| formula | space group | case | theory | remark | result |
|---|---|---|---|---|---|
| Ti$_2$InN | No. 166 | (11$\bar{2}$0) facet, 9.2 Å thick layer | LDA | - | density of states within about 0.2 eV of the Fermi energy 0.592 states/eV per atom |
| KAlS$_2$ | No. 15 | - | MVS | - | calculated E$_{gap}$ 4.62 eV |
| MgLu2TiO6 | R-3 | (11-20) surface, 10.9 Å film | PBEsol | - | VBM depth below vacuum 6.11 eV |
| beta-MoGe2 | I4/mmm | Pb substituting for Ge, 1 in 18 | r2SCAN+rVV10 | doubtful: the average over energy may be far from the value at the Fermi level itself, and can even change the other way | density of states within about 0.4 eV of the Fermi energy 0.211 states/eV per atom |
| BaNi$_2$Si | No. 166 | - | PBEsol | - | C$_{13}$ 36.50 GPa; C$_{33}$ 121.5 GPa; C$_{44}$ 11.85 GPa; Poisson's ratio (Hill) 0.336; aggregate compressional wave velocity V$_P$ 4.347 km/s; aggregate shear-wave velocity V$_S$ 2.163 km/s |
| Rb$_2$KTcO$_4$ | No. 82 | (100) facet, 9.5 Å thick layer | PBEsol | - | surface energy 0.35 J m⁻² |
| Ti$_3$Pd$_2$PtGe$_2$Si | No. 38 | - | PBEsol | - | volume per atom 15.0 Å3/atom |
| ordered Zr$_{0.5}$Ti$_{0.5}$N | No. 99 | Sn$_\text{Ti}$ (site 2 of 4), doped with 12.5% tin | PBEsol | - | density of states within about 0.4 eV of the Fermi energy 0.415 states/eV per atom |
| HgZn$_3$S$_3$Te | No. 8 | neutral Va$_\text{Hg}$, periodic cell with 32 atoms | HSE06 | - | calculated E$_{LUMO}$ − E$_{HOMO}$ 0.000 eV |
| Ti3CN2 | Cmcm | (010) surface, 12.7 Å film | r2SCAN+rVV10 | - | WF 3.38 eV |
| SrSnS$_2$ | No. 8 | (010) facet, 8.8 Å thick layer | MS2 | - | VBM depth below vacuum 3.59 eV |
| MnS$_2$O$_6$F$_2$ | No. 147 | neutral Va$_\text{S}$, periodic cell with 33 atoms | HSE06 | doubtful | calculated max. energy gap near E$_F$ 2.856 eV; calculated E$_{LUMO}$ − E$_{HOMO}$ 2.856 eV; M$_{tot}$ per cell 9 μB; largest single-site spin moment (m$_{max}$) 3.686 μB |
| YbPtSb | No. 216 | neutral N$_\text{i}$, periodic cell with 24 atoms | HSE12 | - | density of states within about 0.4 eV of the Fermi energy 0.484 states/eV per atom |
| Nb$_8$Mn$_3$Fe$_5$ | No. 221 | - | PBEsol | - | net magnetization 0.28 μ_B/atom |
| Pt$_4$Cu$_5$Ge | No. 2 | (001) facet, 11.5 Å thick layer | N12 | doubtful: it includes the strain energy of another functional's geometry | surface energy 1.84 J m⁻² |
| V$_4$Rh$_4$Co | No. 139 | Pd$_\text{Rh}$, on 1 of 12 sublattice sites | SG4 | doubtful: it includes the strain energy of another functional's geometry | substitution energy 0.51 eV |